CdPbTe2 (R-3m), (11-20) surface plane, 11.2 Å film; r2SCAN+rVV10; electron affinity: 4.54 eV
Ga2SeS (P3m1), Br substituting for Se (site 2 of 2), 1 in 8; DFT-LDA (remark: doubtful: the moment doesn't fit the electron count, so bands are partly filled on this k-mesh); total magnetic moment per cell: 0.556 Bohr magnetons; largest local magnetic moment (spin contribution): 0.036 Bohr magnetons
Cd2MgS4Zn (P3m1), neutral zinc monovacancy (V_{Zn}), 32-atom cell, from the pure elements; SevenNet-0 (machine-learned potential); defect formation energy: 3.47 eV
IrO4W (P21/c); DFT (PBE) (remark: without LO-TO splitting); highest Γ-point phonon frequency: 715 cm⁻¹
B2CoNi (Amm2); DFT (PBEsol); bulk modulus: 303 GPa
Ca2Pd2Ge (Fdd2), (100) surface, 4.9 Å film; DFT (PBE); D(E) averaged from about 0.2 eV below to about 0.2 eV above E_F: 0.845 states/eV per atom
AgLi2Sn2, (001) surface slab, about 10 Å thick (on the ordered crystal's own axes), with Zn for the outermost Li; DFT (PBEsol) (remark: doubtful); D(E) averaged from about 0.2 eV below to about 0.2 eV above E_F: 0.556 states/eV per atom
α-V2O5 (Pmmn), (010) surface, 5.8 Å film; DFT (PBEsol); IP: 6.61 eV
Pd2AgSn2 (P3m1); DFT (PBEsol); elastic stiffness c33: 183.9 GPa; elastic stiffness c44: 29.66 GPa; VRH Poisson's ratio: 0.368; polycrystalline P-wave velocity: 4.108 km s⁻¹; v_t (polycrystal): 1.879 km s⁻¹; Θ_D (elastic): 236.0 K
Cd4Se3Te3Zn2 (Cm); DFT-LDA; modulus of rigidity (Hill average): 18.47 GPa; Hill-averaged Young's modulus: 49.67 GPa
2H-MoTe2 (P63/mmc), neutral Mo-on-Te antisite, 24-atom cell, Mo-rich; rev-vdW-DF2; defect formation energy: 3.77 eV
Al3Cu3Ru4 (C2/m); PET-OMat-S (machine-learned potential) (remark: without LO-TO splitting); highest Γ-point phonon frequency: 345 cm⁻¹
GaN3ScY (P3m1), neutral yttrium-on-gallium antisite (Y_{Ga}), 24-atom cell, from the pure elements; PET-OMat-S (machine-learned potential); defect formation energy: -2.70 eV
Fe2Ni (P-3m1), (10-10) surface plane, 16.8 Å film; PW91; magnetic moment: 1.90 μB per atom
Cl2GeP2Zn2 (C2), 2D slab, 2 layers; PBE+D3(BJ) (remark: doubtful); electron affinity: 3.84 eV
cinnabar mercury(II) telluride, (10-10) surface plane, 9.6 Å film; PET-OMAD-S (machine-learned potential); surface energy σ: 0.41 J m-2